First-principles data

We ran r2SCAN on BaLu2O4 (space group P2/c) and found that its total magnetic moment per atom is 0.00 μ_B/atom.